{"formula": "CaMg2H6", "sg": "#123", "case": "+0.8% (110) biaxial strain", "xc": "r2SCAN+D3(BJ)-ATM", "lowest zone-center optical phonon frequency (negative if imaginary) [1/cm]": 150.4, "mean clamped-ion dielectric constant": 3.533, "long-wavelength index of refraction (isotropic average)": 1.880}